Formula	Space group	Case	observed	Theory	Remark	Result
MgI2O6	#143	neutral point defect Li_i, 27-atom simulation cell, with respect to the elemental phases	-	r²SCAN	doubtful: it includes the strain energy of another functional's geometry	defect formation energy -1.37 eV
PdNi2	Immm	(100) surface, 5.3 Å film	-	PBE	-	net moment 0.59 μB per atom
TiCoGa5	#123	neutral point defect Co_Ga (12-fold site), 28-atom supercell	-	PBEsol	-	density of states within about 0.4 eV of the Fermi level 0.431 states/eV per atom
pseudocubic cadmium indium selenide	-	point defect Au_Cd, 1 in every 4 substituted	-	PBE	doubtful: it includes the strain energy of another functional's geometry	substitution energy 2.04 eV
KNaLi2Se2	#99	-	-	PBE	-	lattice constant a 4.370 Å; lattice constant c 7.224 Å
Ca2N	-	(11-20) film, about 9 Å thick, with Sr for the outermost Ca	-	PBE	-	calculated band gap 0.00 eV
AlGaP2	P-4m2	-	-	PBE	-	volume 20.9 Å³ per atom
InGaSe2	#8	two-dimensional (2D) nanosheet, number of layers: 2	-	PBE+D3(BJ)	-	cleavage energy 0.31 J/m²
In2GaTe3	#71	-	-	LDA	-	volume 27.3 Å³ per atom
InGaAlP3	#8	-	-	PET-OMat-S (machine-learned potential)	-	shear modulus (Hill average) 40.72 GPa; Young's modulus (Hill average) 102.8 GPa; Poisson's ratio (Hill average) 0.262; Vickers hardness (empirical estimate) 6.149 GPa; longitudinal speed of sound in a polycrystal 5.813 km/s; transverse speed of sound in a polycrystal 3.301 km/s
SnSi9	#8	neutral point defect V_Si (site 3 of 9), Sn-rich limit, 30-atom supercell	-	r²SCAN	-	defect formation energy 2.35 eV
Al2AsSb	#160	-	-	PBEsol	-	energy of formation -0.23 eV per atom
tungsten ditelluride	-	point defect Sb_W in a sheet, 1 in every 12 substituted	-	LDA	-	lattice constant a 3.521 Å; height between the outermost atoms 3.662 Å; mean distance from the doped site to its 6 nearest neighbours 2.879 Å; change in area per atom 3.474 %
GeSi2O6	#5	point defect Al_Si, 25% Al substitution	-	SCAN	-	net spin moment of the cell 1 μB; largest spin moment on one atom 0.235 μB
As2Se3	-	neutral Se vacancy (site 1 of 3) in a sheet, 30-atom cell	-	PBE	-	calculated widest gap near the Fermi level 0.949 eV; calculated gap between filled and empty levels 0.949 eV
HfZrCN	#160	point defect Na_Hf, 1 in every 7 substituted	-	r²SCAN+SOC	doubtful: it includes the strain energy of another functional's geometry	substitution energy 3.79 eV
InGa2As3(100) slab	#44	film thickness 10.2 Å	-	HSEsol	-	electron affinity 3.89 eV
Sn3GeO8	#12	-	-	PBEsol	-	lattice constant a 9.314 Å; lattice constant b 6.278 Å; lattice constant c 4.710 Å; density 6.714 g/cm³; mean distance to the nearest neighbour 1.969 Å; β of the conventional cell 90.22 °
CaCdS2O8(010) slab	#38	film thickness 6.9 Å	-	HSE06@PBE	-	calculated band gap 5.77 eV
cristobalite-type boron phosphate	-	vanadium-on-P substitution, 1 in every 5 substituted	-	r²SCAN	-	substitution energy 0.26 eV
HgMg5S4Se2	#8	-	-	r²SCAN	-	mean distance from Mg to its 4 nearest neighbours 2.494 Å
In3Al4PAs6	#8	-	-	r²SCAN	doubtful: it includes the strain energy of another functional's geometry	energy of formation -0.52 eV per atom
magnesium metasilicate	#161	-	MgSiO3 (enstatite, Pbca): band gap = 8.8 eV (300 K, normal-incidence specular reflectance)	LDA	-	calculated widest gap near the Fermi level 5.502 eV; calculated gap between filled and empty levels 5.502 eV
RbMg4YSb4	#10	-	-	HSE06@PBE	-	calculated band gap 0.87 eV